Calculated properties

compound & system & functional & remark & result \\
\hline
gaseous RhCp(vtms) & name: (cyclopentadienyl)(vinyltrimethylsilane)rhodium & binary-encounter-Bethe (BEB) theory on Hartree-Fock orbitals with an ωB97M-V threshold & not checked against measurements & Maxwellian electron-impact ionization rate coefficient at T$_{e}$ = 2 eV 1.6e-15 m³/s; Maxwellian electron-impact ionization rate coefficient at T$_{e}$ = 3 eV 9.3e-15 m³/s; Maxwellian electron-impact ionization rate coefficient at T$_{e}$ = 5 eV 5e-14 m³/s; Maxwellian electron-impact ionization rate coefficient at T$_{e}$ = 10 eV 2.4e-13 m³/s \\
zinc blende ZnS & vanadium dopant on a Zn site, total magnetic moment 2 μB for q = +1 and 3 μB for q = 0 & r2SCAN + one-dimensional multiphonon theory with HSE06 coupling & other routes probably dominate; such values missed their lab check badly, and real capture can be far faster & direct nonradiative multiphonon hole capture cross section at T = 300 K, initial charge state 0 1.5e-23 cm² \\